Calculated properties

Formula; Theory; Remark; Log10 of the forward rate constant in s⁻¹ (200 °C, per site at unit coverages); Log10 of the forward rate constant in s⁻¹ (300 °C, per site at unit coverages); Log10 of the forward rate constant in s⁻¹ (400 °C, per site at unit coverages)
reaction ScBr* + H* → Sc* + HBr* on Sc/Si-terminated ScSi(010) (axes c < a < b); harmonic transition-state theory on optB88-vdW//rev-vdW-DF2; "the same calculation in rev-vdW-DF2 missed its lab check on barriers; the path's real top is probably higher; a lower minimum lies just before the saddle; only an estimate, as no saddle converged"; -20.2; -14.1; -9.9